First-principles data

YFe2Si2 (yttrium iron silicide) (I4/mmm), +2% biaxial strain in the (001) plane, other dimensions held | PW91 | theoretical Eg 0.00 eV